Computed values

| formula | system | method | remark | result |
|---|---|---|---|---|
| an O vacancy near the interface of orthorhombic Hf0.5Zr0.5O2(100) on amorphous Al2O3 | 5.9 Å into the orthorhombic Hf0.5Zr0.5O2 from interface 1, at a site bonded to 1 Hf + 2 Zr | r2SCAN | one site in one model; the same calculation in HSE06 missed its lab check | U_eff (q = 0) 0.87 eV; U_eff (q = -1) -0.04 eV |
| interface between SiO2 and Si(001) in model 2 | Si dangling bond (backed by three Si, a centre of the Pb family) with added F near the interface, d_int = 1.1 Å (in Si, from interface #1) | HSE06 | one site in one model; shallow levels aren't counted; a lower structure may be missing | single stable charge state over the full range of EF in the Si gap 0.00 e |
| C migration along the hcp Ru (20-21)[1-210] symmetric tilt GB | - | PBEsol | the same calculation in r2SCAN missed its lab check | substitutional carbon energy relative to the most stable carbon state there 1.73 eV; ΔE(C_i) relative to the most stable C state there 0.00 eV |
| bare β-Si3N4(0001) | C atom (bonded to 2 H, C and Al; one of 2 alike) of intact adsorbed AlEt3, coverage 0.67 per nm² | r2SCAN ΔSCF on r2SCAN+rVV10 geometries | not checked against measurements; the surface is metastable, as it has a lower form; at best metastable, as a reacted form is lower | C 1s BE shift from C bound to 2 H, C and Al in gas-phase TEAl 0.14 eV; initial-state core-level binding-energy shift of C 1s relative to C bonded to 2 H, C and Al in TEAl gas 1.29 eV; final-state part of the C 1s CLS vs. C bonded to 2 H, C and Al in gas-phase triethylaluminum -1.15 eV |
| alpha-cristobalite SiO2 (101) surface, single silanol coverage 4.9 /nm² | reaction O-W(NtBu)2(NMe2)* + OH → O-W(NtBu)2(OH)* + NMe2 (ligand's substitution by a radical; following O-H* + W(NtBu)2(NMe2)2 → O-W(NtBu)2(NMe2)* + HNMe2; the grafted W is bonded to one O of the surface), in-plane supercell area 1.63 nm² | rev-vdW-DF2//r2SCAN+rVV10 | not checked against measurements; the surface has already gained unpaired spins | E_ads of the unreacted molecule (negative = bound) -1.87 eV |
| gas-phase ion-pair formation e⁻ + TaCl3(OEt) → TaCl2(OEt)⁺ + Cl⁻ + e⁻ | - | CCSD(T)//ωB97X-D3(BJ) | not checked against measurements | thermochemical onset at 0 K 7.47 eV |
| gaseous NbF4(NHtBu)⁺ | doublet, cation of: (tert-butylamido)tetrafluoroniobium | ωB97X-D3(BJ) | the ion is at best metastable | zero-point vibrational energy 4.017 eV |
| zinc blende AlN co-doped with 6.25% Mg and 2.08% W on the cation sites | fully relaxed, single Al44Mg3WN48 SQS | PBEsol | not checked against measurements | relative energy (wurtzite phase = 0) 36.8 meV per formula unit |